We ran r²SCAN on IrNiZr(001) surface (space group Imma, No. 74) (NM calculation) and found that its specific surface energy is 2.23 J/m². When the (331) surface of Cu7Al (space group Fm-3m) is calculated with r²SCAN, the specific surface energy is 1.77 J/m². We ran r2SCAN+rVV10 on cubic Ti2C(111) surface and found that its specific surface energy is 2.65 J/m². We ran r²SCAN on In5Tb3S12(100) surface (space group P21/m, No. 11) and found that its specific surface energy is 0.65 J/m². When Sn6CsTe8(11-20) surface (space group P-3, No. 147) is calculated with r2SCAN+rVV10, the specific surface energy is 0.28 J/m². We ran r²SCAN on GeSb12O20(110) surface (space group I23, No. 197) and found that its specific surface energy is 0.45 J/m². We ran r2SCAN+rVV10 on In3BiS6(101) surface (space group P21/m, No. 11) and found that its specific surface energy is 0.44 J/m². When Cr2S3(0001) surface (space group P-31c, No. 163) is calculated with r²SCAN (remark: may be polar), the specific surface energy is 0.89 J/m². We ran r²SCAN on the (310) surface of Ti4CO (space group I41md) and found that its specific surface energy is 2.39 J/m². We ran r²SCAN on Ti3NiS6(11-23) surface (space group R-3, No. 148) and found that its specific surface energy is 0.47 J/m². We ran r2SCAN+rVV10 on the (114) surface of MgHgGe2P4 (space group I-4) and found that its specific surface energy is 0.94 J/m². When HgAg2GeTe4(001) surface (space group I-4, No. 82) is calculated with r²SCAN, the specific surface energy is 0.26 J/m². When Ir3WTi4(213) surface (space group I4/mmm, No. 139) is calculated with r²SCAN, the specific surface energy is 2.71 J/m². When SnTi3(111) surface (space group Pm-3n, No. 223) is calculated with r²SCAN, the specific surface energy is 1.84 J/m². When Na3TeF(110) surface (space group Pm-3m, No. 221) is calculated with r²SCAN (remark: may be polar), the specific surface energy is 1.08 J/m². When P8Te3(0001) surface (space group R-3m, No. 166) is calculated with r2SCAN+D4, the specific surface energy is 0.18 J/m².